Calculated properties

Formula & System & Theory & Remark & Result \\
\hline
AlN(0001) with 0.75 ML OH and 0.25 ML H2O on the top-layer Al atoms & band of the Al-O stretch of OH2 bonded to Al (mixed with the motion of the slab's own bonds; 3 modes per cell), 1.0 nm² cell & DFT (PBEsol) & the slab has an unscreened polarization field & d_avg of the bonds involved in the stretching mode 1.842 Å \\
bare Si(001)-2×1 & band of the Si-H stretch of SiH bonded to Ge and two Si (one mode per cell) at the reacting site after the step Ge2H6(g) → Ge2H5* + H* (at the two atoms of one dimer (bare Si and bare Ge)), 2.4 nm² cell & DFT (PBEsol) & the product may have lower forms & d_avg of the bonds involved in the stretching mode 1.508 Å \\
α-cristobalite SiO2(101) with 4.9 single silanols per nm² & band of the antisymmetric Si-O stretch of O bonded to two Si (one mode per cell) at the reacting site before the step O-SiMe3* + InMe3 → O-InMe2* + SiMe4 (earlier: SiMe3(NMe2) binds at O-H and loses NMe2 as HNMe2), 1.6 nm² cell & r2SCAN+rVV10 & - & d_avg of the bonds involved in the stretching mode 1.626 Å; bond-projected interatomic force constant in Cartesian coordinates 25.6 eV/Å² \\
pristine Ru(0001) & band of the antisymmetric Ru-O stretch of O bonded to two Ru (one mode per cell) at the reacting site after the step RuO4 → RuO3* + O*, 1.0 nm² cell & DFT (PBEsol) & the product may have lower forms & d_avg of the bonds involved in the stretching mode 1.919 Å \\
hydroxylated (-111) surface of monoclinic HfO2 with 2.3 terminal OH/nm² and 2.3 bridging OH/nm² & band of the S-C stretch of CH2 bonded to C and S (one mode per cell) at the reacting site after the step OH* + EtSH → SEt* + H2O, 1.3 nm² cell & rev-vdW-DF2 & the product may have lower forms & d_avg of the bonds involved in the stretching mode 1.839 Å \\
Ge(100)-(2×1), with one H on each dimer atom & band of the Ge-Si stretch of Si bonded to three C and Ge (one mode per cell) at the reacting site after the step Ge-H* + SiMe3(NMe2) → Ge-SiMe3* + HNMe2, 1.3 nm² cell & r2SCAN+rVV10 & the product may have lower forms & d_avg of the bonds involved in the stretching mode 2.398 Å; bond-projected interatomic force constant in Cartesian coordinates 7.9 eV/Å²; contribution of the assigned motion to the band 67 % \\
GaAs(110) slab with a single H adsorbed on every top-layer As and a single OH on every top-layer Ga & band of the O-H stretch of OH bonded to Ga (5 modes per cell) at the reacting site before the step O-H* + MoO2Cl2 → O-MoO2Cl* + HCl, 1.4 nm² cell & r2SCAN+rVV10 & - & d_avg of the bonds involved in the stretching mode 0.964 Å; bond-projected interatomic force constant in Cartesian coordinates 49.4 eV/Å² \\
amorphous InGaZnO4 with 6.9 OH per nm² & band of the Ga-O stretch of OH bonded to Ga (one mode per cell) at the reacting site before the step O-SnMe3* + H2O → O-SnMe2(OH)* + CH4 (earlier: SnMe4 binds at O-H and loses Me as CH4), 1.2 nm² cell & rev-vdW-DF2 & one small patch, and a learned potential made the glass & d_avg of the bonds involved in the stretching mode 1.847 Å \\
(0001) surface of β-Si3N4 bearing 6.0 NH2 and 6.0 NH per square nanometer & band of the symmetric N-H stretch of hydrogen-bonded NH2 bonded to Hf and Si (one mode per cell) at the reacting site after the step N-HfCl3* + N2H4 → N-HfCl2(NHNH2)* + HCl (earlier: HfCl4 binds at N-H and loses Cl as HCl), 1.5 nm² cell & DFT (PBEsol) & the product may have lower forms & d_avg of the bonds involved in the stretching mode 1.040 Å \\
hydroxylated cubic bixbyite In2O3(111) at a bridging OH coverage of 3.4 per nm² & band of the Hf-O stretch of O bonded to Hf and three In (mixed with the symmetric In-O stretch of O bonded to Hf and three In; one mode per cell) at the reacting site after the step O-H* + HfCl4 → O-HfCl3* + HCl, 1.8 nm² cell & DFT (PBEsol) & the product may have lower forms & d_avg of the bonds involved in the stretching mode 1.944 Å \\
amorphous Al2O3 surface model (OH coverage = 7.2 nm⁻²) & band of the O-H stretch of weakly hydrogen-bonded OH bonded to Al (one mode per cell) at the reacting site after the step O-H* + HfCl4 → O-HfCl3* + HCl, 1.1 nm² cell & rev-vdW-DF2 & one small patch, and a learned potential made the glass; other bonds also changed, which the equation doesn't show; the product may have lower forms & d_avg of the bonds involved in the stretching mode 0.971 Å \\
bare (10-10) surface of GaN & band of the antisymmetric Ga-N stretch of N bonded to three Ga and Hf (the 3rd highest in wavenumber of 3 such; one mode per cell) at the reacting site after the step HfCl4 → HfCl3* + Cl*, 1.0 nm² cell & r2SCAN+rVV10 & the product may have lower forms & d_avg of the bonds involved in the stretching mode 1.996 Å; bond-projected interatomic force constant in Cartesian coordinates 5.1 eV/Å² \\
bare (100) surface of TiN & band of the Hf-Cl stretch of Cl bonded to Hf and Ti (2 modes per cell) at the reacting site after the step HfCl4 → HfCl3* + Cl*, 1.2 nm² cell & rev-vdW-DF2 & the product may have lower forms & d_avg of the bonds involved in the stretching mode 2.377 Å \\
La2O3(0001) (hexagonal, hydroxylated, 10.0 OH/nm²) & band of the O-H stretch of hydrogen-bonded OH bonded to Hf and two La (one mode per cell) at the reacting site after the step O-H* + HfCl4 → O-HfCl3* + HCl, 1.2 nm² cell & rev-vdW-DF2 & one of several forms of this termination; the product may have lower forms & d_avg of the bonds involved in the stretching mode 0.986 Å \\
pristine Al(111) & band of the Al-Cl stretch of Cl bonded to Al (one mode per cell) at the reacting site before the step MoCl4* → MoCl3* + Cl* (earlier: MoCl5 dissociates at its bond to Cl), 1.1 nm² cell & rev-vdW-DF2 & - & d_avg of the bonds involved in the stretching mode 2.177 Å \\
pristine Mo(110) & band of the antisymmetric C-H stretch of CH3 bonded to C (mixed with the antisymmetric C-H stretch of CH2 bonded to C and Zn; the 2nd highest in wavenumber of 3 such; one mode per cell) at the reacting site after the step ZnEt2 → ZnEt* + Et*, 1.1 nm² cell & rev-vdW-DF2 & the product may have lower forms & d_avg of the bonds involved in the stretching mode 1.103 Å \\